Computed values

B2 thorium monoantimonide by r2SCAN+rVV10 → energy of formation -0.95 eV/atom
SrCu (P63/mmc) by DFT (PBEsol) → energy of formation -0.07 eV/atom
Rb-Sn-Bi compound RbSnBi (P63mc) by r2SCAN+rVV10 → energy of formation -0.35 eV/atom
I2 O4 Rb1 Sb3 (P1) by r2SCAN meta-GGA → energy of formation -1.27 eV/atom
Ti5AlSb2 (I4/mcm) by r2SCAN meta-GGA → energy of formation -0.57 eV/atom
PtBe5 (F-43m) by r2SCAN meta-GGA → energy of formation -0.48 eV/atom
Mg1 O6 Si2 Zn1 (Pbcn) by r2SCAN meta-GGA → energy of formation -2.77 eV/atom
zinc beryllium selenide ZnBe3Se4 (P-43m) by r2SCAN meta-GGA → energy of formation -0.89 eV/atom